Calculated properties

Compound	System	Method	Remark	d(H–O) of the new bond in the product [Å]	d(O–Si) of the new bond in the product [Å]
a-SiO2 (4.1 OH/nm²)	reaction EtOH → OEt* + H* (by O-H scission, opening one of the surface's Si-O bonds; EtOH = ethanol), A = 1.45 nm² per cell	r2SCAN+rVV10	one patch of a glass that a learned potential made; the slab has a lower form	0.97	1.62